First-principles data

## Ba2CrWO6 (I4/mmm), (001) surface
r2SCAN+U results
adsorption energy of H2O on a metal or metalloid ion: -0.95 eV
adsorption energy of CO on a metal or metalloid ion: -0.32 eV
adsorption energy of CO on a metal or metalloid ion less that of H2O: 0.62 eV

## Tb5Sb4Te (Immm)
r2SCAN results
volume: 29.9 Å³/atom